Ti2MoWS2Te6 (Cm) by SCAN+rVV10 (remark: doubtful: it includes the strain energy of another functional's geometry) → ΔE$_{mix}$ vs. P3m1 TiMoSTe$_3$ and P3m1 TiWSTe$_3$ -0.743 meV per atom